Al2SbAs (space group I-42d) was studied in HSE06 hybrid DFT, where its theoretical least direct gap equals 1.83 eV.

GaLaTe2 (space group #26) was studied in r2SCAN meta-GGA, where its energy of formation equals -1.23 eV per atom.

B4Co2Ti (space group #71) was studied in r2SCAN meta-GGA, where its bulk modulus equals 287 GPa.

Within r2SCAN meta-GGA, ordered Hf0.5Zr0.5O2 (space group #14) is found to have an energy of formation of -3.74 eV per atom.

Within r2SCAN+U, Ba8Ca7CdMo8F56 (space group P1) (remark: the magnetic order is undecided) is found to have a net moment of 0.30 μB per atom.

Within DFT (PBEsol), arsenic dissolved at low concentration in C3GaV4 (space group #194) is found to have a heat of solution of As on C's site of 3.17 eV, a heat of solution of As on C's site at saturation of 3.67 eV and a change of volume by one atom of As on C's site of 12.6 Å³.

Within r2SCAN meta-GGA, PtSn2 (space group #58) is found to have an energy of formation of -0.41 eV per atom.

Within r2SCAN meta-GGA, Hf2In2Rh3 (space group #224) is found to have an energy of formation of -0.70 eV per atom.

Within r2SCAN meta-GGA, AlLaNi4 (space group #65) is found to have a theoretical band gap of 0.00 eV.

Er2GeRh3 (space group #166) was studied in r2SCAN meta-GGA, where its energy of formation equals -0.98 eV per atom.

AsGe3Te4 (space group #44) was studied in r2SCAN+rVV10, where its theoretical band gap equals 0.00 eV.

Ag16Cd7MgS32Si8 (space group #8) was studied in r2SCANh, where its net moment equals 0.00 μB per atom.